Simulation summary

- La-Ni-Al compound LaNi4Al [P-6m2, no. 187], Sn at the Al position, substituted fraction x = 1/6: GGA-PBEsol density of states within about 0.4 eV of the Fermi level 0.665 states/eV per atom
- ordered In0.5Ga0.5Se0.5Te0.5, freestanding sheet: GGA-PBEsol (remark: doubtful) ionization energy 4.89 eV
- Sc2Ge2S5 [P-3m1, no. 164], freestanding sheet, 2 layers thick: r2SCAN+rVV10 electron affinity 5.03 eV
- WPSb [Cmc21, no. 36]: PET-OMat-S (machine-learned potential) volume 18.6 Å³/atom
- hafnium selenide HfSe3, freestanding sheet: PET-MAD-S 1.6 (machine-learned potential) energy of formation -1.15 eV/atom
- ordered HfSe0.5Te1.5 [P3m1, no. 156], P at the Se position, substituted fraction x = 1/4: PET-OMat-S (machine-learned potential) (remark: doubtful: it includes the strain energy of another functional's geometry) substitution energy 0.93 eV
- scandium gallium aluminum oxide ScGaAl2O6 [R3, no. 146], neutral missing Ga atom, simulation box of 40 atoms: GGA-PBEsol mean outward shift of the defect site's first shell of neighbours 0.152 Å, largest shift of a host atom 0.202 Å
- lithium molybdenum carbide LiMoC2 [R-3m, no. 166], (11-20) surface plane, 9.2-Å-thick slab: r²SCAN surface energy 1.04 J/m2
- lanthanum boride LaB12 [Fm-3m, no. 225], (001) surface plane, 7.6-Å-thick slab: PBE+rVV10L work function 4.71 eV
- Cu-Ti-Sn compound CuTiSn [P63mc, no. 186]: PET-OMat-S (machine-learned potential) volume 17.1 Å³/atom
- AgPt3Au2 [C2], (100) surface, 7.0 Å film: GGA-PBEsol work function 5.65 eV
- GeSb2Se4 [R3m], sheet, 2 layers: r2SCAN+rVV10 (remark: doubtful) work function 4.53 eV
- AlIn2Ga3N6 [C2/m]: GGA-PBE (remark: doubtful: the cell and its end members may not have kept one structure) energy of mixing from InGaN2 and AlGaN2 in the R-3m structure 46.85 meV/atom
- Nb2Mo3 [C2/m], (010) surface, 13.5 Å film: r²SCAN density of states within about 0.2 eV of the Fermi level 0.714 states/eV per atom
- Fe-Ni compound FeNi2 [Pmmm, no. 47]: MACE-MPA-0 (machine-learned potential) energy of formation -0.05 eV/atom
- PdTeSe(11-20) slab [P3m1, no. 156], 3.9-Å-thick slab: r2SCAN+rVV10 ionization energy 4.81 eV
- KCrAs2S7 [C2, no. 5]: GGA-PBEsol net moment 0.27 μB/atom
- ordered Na0.5Li0.5H [P4/mmm, no. 123]: GGA-PBEsol volume 11.1 Å³/atom
- lead tin sulfide Pb3Sn2S5 [C2/m, no. 12], (010) surface plane, 11.7-Å-thick slab: GGA-PBEsol electron affinity 3.32 eV
- Au2InSnBi2 [R3m], (11-20) surface, 9.4 Å film: GGA-PBE density of states within about 0.2 eV of the Fermi level 0.501 states/eV per atom
- ordered InSb0.75As0.25 [P-43m, no. 215]: GGA-PBEsol (remark: doubtful: the k-mesh, or the interpolation on it, may be too coarse) elastic Debye temperature 160.3 K
- face-centered cubic Zr(001) slab, 11.2-Å-thick slab: MS2 work function 3.88 eV; vs measured: Zr (P63/mmc): work function 4 eV (polycrystal, preferred literature value)
- TaMoSe4 [P-6m2], As substituting for Se (next to 3 Mo), 1 in 16: MACE-MPA-0 (machine-learned potential) (remark: doubtful: it includes the strain energy of another functional's geometry) substitution energy 1.41 eV
- ZnIn6GeN8 [P3m1, no. 156], neutral missing N atom (site 2 of 4), vs. pure elements, 32 atoms/cell: SevenNet-0 (machine-learned potential) defect formation energy 1.49 eV
- MoC [P63/mmc], (10-10) surface, 7.5 Å film: GGA-PBE density of states within about 0.2 eV of the Fermi level 0.430 states/eV per atom
- Sn2BiSb3Te8 [Pm, no. 6], freestanding sheet, 2 layers thick: rev-vdW-DF2 (remark: doubtful) cleavage energy 0.33 J/m2
- W4S5Se3 [Pm], V substituting for W (site 3 of 4), 12.5% V: r2SCAN+D3(BJ) (remark: doubtful: the moment doesn't fit the electron count, so bands are partly filled on this k-mesh) net spin moment of the cell 0.656 μB, largest spin moment on one atom 0.479 μB
- LiGeSi [R3m, no. 160]: PET-MAD-S 1.6 (machine-learned potential) energy of formation -0.09 eV/atom
- InAlN2 [R3m], (11-20) surface, 10.0 Å film: PBEsol+D3 (remark: doubtful: it includes the strain energy of another functional's geometry) surface energy 1.80 J/m2
- V-Pd-Ni compound VPdNi [Imm2, no. 44], (110) surface plane, 4.3-Å-thick slab: GGA-PBEsol (remark: doubtful: it includes the strain energy of another functional's geometry) surface energy 2.33 J/m2
- tungsten molybdenum nitride W5MoN6 [Pmm2, no. 25]: GGA-PBE density of states within about 0.4 eV of the Fermi level 0.495 states/eV per atom
- cadmium lead oxide CdPb3O4 [P4mm, no. 99]: rev-vdW-DF2 mean electron mass 0.50 m_e